DFT results

At the r2SCAN with independent particles and HSE06's gap, at 1310 nm level, Ta2AgNaO6 in R3 (gap: HSE06, wavelength: 1310, thickness: 500) shows a refractive index n at 1310 nm (below the direct band gap) of 2.18 and a refractive-index anisotropy Δn at 1310 nm (when below the direct energy gap) of 0.012.
According to DFT-r2SCAN, IrScY in Pnma has a magnetization M of 0.00 μB per atom.
At the DFT-r2SCAN level, CdPt2Ca2 in Immm shows a magnetization M of 0.00 μB per atom.
According to DFT-r2SCAN, NbThB4 in Cmmm has a crystallographic density D_x of 8.63 g cm⁻³, a cohesive energy (E_coh) of 6.85 eV atom⁻¹ and a density of states at the Fermi level of 0.264 per eV per atom.
According to DFT-r2SCAN, VAg2LiO4 in I-42m has an E_form of -1.66 eV atom⁻¹.
According to DFT-r2SCAN, NaCdN3O6 in R3 has an E_form of -0.63 eV atom⁻¹.
According to r2SCAN+rVV10, Ag3LiBr4 in P-43m has a crystallographic density D_x of 4.78 g cm⁻³ and a cohesive energy (E_coh) of 2.83 eV atom⁻¹.
According to Boltzmann equation in r2SCAN, HgEr4Pb4Te11 in C2/m (temperature: 300) has an average phonon linewidth-to-frequency ratio at 300 K from the Boltzmann transport equation with r2SCAN of 10.4 %.